First-principles data

m-HfO2, complex of Ti at the Hf position and Sn at the Hf position, charge +1, spin 1/2, about C1 symmetry, nucleus: Hf with 7 O at 2.03 to 2.23 Å, 2.23 Å from the atom with the most spin
functional: DD-PBE0 on HSE06 geometries
∫(ρ↑ − ρ↓) dV over the atom's Voronoi cell: -0.010 electrons

3C-SiC, complex of a C vacancy defect and P at the Si position, 3C polytype, charge 0, spin 1/2, about Cs symmetry, nucleus: Si with 3 C at 1.87 to 1.89 Å, with the most spin
functional: r2SCAN on HSE06 geometries
∫(ρ↑ − ρ↓) dV over the atom's Voronoi cell: 0.297 electrons